{"formula": "hexagonal close-packed zinc metal", "xc": "DFT-r2SCAN", "remark": "not checked against measurements", "product ρλ of resistivity and mean free path (constant mean free path, along a) [×10⁻¹⁶ Ω m²]": 10.4, "product ρλ of resistivity and mean free path (constant mean free path, along c) [×10⁻¹⁶ Ω m²]": 7.98, "product ρλ of resistivity and mean free path (constant mean free path, averaged over directions) [×10⁻¹⁶ Ω m²]": 9.45}
{"formula": "costibite cobalt sulfoantimonide", "case": "structure optimized with r2SCAN, axes chosen so that c > b > a", "xc": "DFT-PBEsol", "remark": "it has a gap, or nearly one, in some functional, so may be no metal", "product ρλ of resistivity and mean free path (constant mean free path, along a) [×10⁻¹⁶ Ω m²]": 73.0, "product ρλ of resistivity and mean free path (constant mean free path, along b) [×10⁻¹⁶ Ω m²]": 129, "product ρλ of resistivity and mean free path (constant mean free path, along c) [×10⁻¹⁶ Ω m²]": 85.2, "product ρλ of resistivity and mean free path (constant mean free path, from the conductivity's mean over directions) [×10⁻¹⁶ Ω m²]": 90.5}
{"formula": "PdTeI", "sg": "P42/mmc", "case": "r2SCAN structure", "xc": "DFT-HSE06", "remark": "without dispersion, so weakly bound layers or chains may lie too far apart", "product ρλ of resistivity and mean free path (constant mean free path, along a) [×10⁻¹⁶ Ω m²]": 358, "product ρλ of resistivity and mean free path (constant mean free path, along c) [×10⁻¹⁶ Ω m²]": 10.2, "product ρλ of resistivity and mean free path (constant mean free path, from the conductivity's mean over directions) [×10⁻¹⁶ Ω m²]": 29.1}
{"formula": "NiCuSb2", "sg": "P-3m1", "case": "r2SCAN structure", "xc": "LAK", "product ρλ of resistivity and mean free path (constant mean free path, along a) [×10⁻¹⁶ Ω m²]": 10.7, "product ρλ of resistivity and mean free path (constant mean free path, along c) [×10⁻¹⁶ Ω m²]": 16.4, "product ρλ of resistivity and mean free path (constant mean free path, from the conductivity's mean over directions) [×10⁻¹⁶ Ω m²]": 12.1}
{"formula": "antiperovskite Sc3InN", "sg": "Pm-3m", "case": "r2SCAN-relaxed structure", "xc": "DFT-PBEsol", "product ρλ of resistivity and mean free path (constant mean free path) [×10⁻¹⁶ Ω m²]": 20.2}
{"formula": "Hf6CoBi2", "sg": "P-62m", "case": "r2SCAN structure", "xc": "DFT-PBEsol", "product ρλ of resistivity and mean free path (constant mean free path, along a) [×10⁻¹⁶ Ω m²]": 59.0, "product ρλ of resistivity and mean free path (constant mean free path, along c) [×10⁻¹⁶ Ω m²]": 7.61, "product ρλ of resistivity and mean free path (constant mean free path, from the conductivity's mean over directions) [×10⁻¹⁶ Ω m²]": 18.2}
{"formula": "orthorhombic barium palladium germanide Ba2Pd5Ge4", "sg": "Cmce", "case": "DFT-r2SCAN optimised structure, c0 < a0 < b0", "xc": "DFT-HSE06", "product ρλ of resistivity and mean free path (constant mean free path, along a) [×10⁻¹⁶ Ω m²]": 29.3, "product ρλ of resistivity and mean free path (constant mean free path, along b) [×10⁻¹⁶ Ω m²]": 43.7, "product ρλ of resistivity and mean free path (constant mean free path, along c) [×10⁻¹⁶ Ω m²]": 21.2, "product ρλ of resistivity and mean free path (constant mean free path, from the conductivity's mean over directions) [×10⁻¹⁶ Ω m²]": 28.8}
{"formula": "CrB-type HfNi", "case": "r²SCAN geometry, a < c < b setting", "xc": "LAK", "product ρλ of resistivity and mean free path (constant mean free path, along a) [×10⁻¹⁶ Ω m²]": 11.2, "product ρλ of resistivity and mean free path (constant mean free path, along b) [×10⁻¹⁶ Ω m²]": 14.8, "product ρλ of resistivity and mean free path (constant mean free path, along c) [×10⁻¹⁶ Ω m²]": 17.0, "product ρλ of resistivity and mean free path (constant mean free path, from the conductivity's mean over directions) [×10⁻¹⁶ Ω m²]": 13.9}
{"formula": "D022 TaNi3", "sg": "I4/mmm", "case": "r2SCAN-relaxed structure", "xc": "r2SCAN+SOC", "product ρλ of resistivity and mean free path (constant mean free path, along a) [×10⁻¹⁶ Ω m²]": 12.7, "product ρλ of resistivity and mean free path (constant mean free path, along c) [×10⁻¹⁶ Ω m²]": 15.1, "product ρλ of resistivity and mean free path (constant mean free path, from the conductivity's mean over directions) [×10⁻¹⁶ Ω m²]": 13.4}
{"formula": "hexagonal BaMg2 intermetallic", "sg": "P63/mmc", "case": "r2SCAN-relaxed structure", "xc": "DFT-PBEsol", "product ρλ of resistivity and mean free path (constant mean free path, along a) [×10⁻¹⁶ Ω m²]": 18.2, "product ρλ of resistivity and mean free path (constant mean free path, along c) [×10⁻¹⁶ Ω m²]": 48.5, "product ρλ of resistivity and mean free path (constant mean free path, from the conductivity's mean over directions) [×10⁻¹⁶ Ω m²]": 23.0}
{"formula": "hexagonal ruthenium boride Ru2B3", "sg": "P63/mmc", "xc": "r2SCAN+SOC", "remark": "not checked against measurements", "product ρλ of resistivity and mean free path (constant mean free path, along a) [×10⁻¹⁶ Ω m²]": 13.2, "product ρλ of resistivity and mean free path (constant mean free path, along c) [×10⁻¹⁶ Ω m²]": 19.8, "product ρλ of resistivity and mean free path (constant mean free path, averaged over directions) [×10⁻¹⁶ Ω m²]": 14.8}
{"formula": "orthorhombic PdBi intermetallic", "sg": "Cmc21", "case": "r2SCAN-relaxed structure, b < a < c", "xc": "DFT-PBEsol", "product ρλ of resistivity and mean free path (constant mean free path, along a) [×10⁻¹⁶ Ω m²]": 14.6, "product ρλ of resistivity and mean free path (constant mean free path, along b) [×10⁻¹⁶ Ω m²]": 14.3, "product ρλ of resistivity and mean free path (constant mean free path, along c) [×10⁻¹⁶ Ω m²]": 15.6, "product ρλ of resistivity and mean free path (constant mean free path, from the conductivity's mean over directions) [×10⁻¹⁶ Ω m²]": 14.8}